Simulation summary

HfNbC in Cm / vdW-DF2 / formation energy per atom -0.6 eV/atom